Calculated properties

r²SCAN predicts that Al2 Au6 Ti1 (Fmmm) has a field gradient Vzz (Ti) of -2.02 ×10²¹ V/m², a field gradient's asymmetry (Ti) of 0.24, a quadrupole coupling size (Ti) of 12.0 MHz, a highest NQR line (Ti) of 2.57 MHz, a field gradient Vzz (Al) of 0.61 ×10²¹ V/m² and a field gradient's asymmetry (Al) of 0.67. r²SCAN predicts that Au4 Pd3 Y1 (Immm) has a shear modulus of 37.0 GPa, a Young's modulus of 102 GPa, a Poisson ratio of 0.38, a density of 14.3 g/cm³, a hydrostatic bulk modulus of 144 GPa and a universal anisotropy index of 0.55. r²SCAN predicts that Fe1 Pd12 Ti3 (P6̄m2) has a formation energy of -0.5 eV/atom. r²SCAN predicts that As1 La1 Pt3 (I4mm) has a nearest neighbours (Pt–As) of 2.40 Å and a nearest neighbours (La–Pt) of 3.06 Å. r²SCAN predicts that Au2 Ba1 Sr1 (Amm2) has a states at the Fermi level per eV per atom of its element (Ba 5d) of 0.91, a states at the Fermi level per eV per atom of its element (Sr 4d) of 0.68 and a states at the Fermi level per eV per atom of its element (Au 5d) of 0.039. r²SCAN gives Mg1 N4 Nb2 Sc1 (P2/m) a wavelength (dip in reflectance) of 510 nm and a reflectance (dip in reflectance) of 24 %. r²SCAN predicts that Cd1 K2 O4 Si1 (Pca2₁) has a volume of 16 Å³/atom. r²SCAN gives Ca5Pt3 (I4/mcm) a reflectance (450 nm) of 43 %, a reflectance (550 nm) of 50 %, a reflectance (633 nm) of 55 % and a reflectance (650 nm) of 56 %.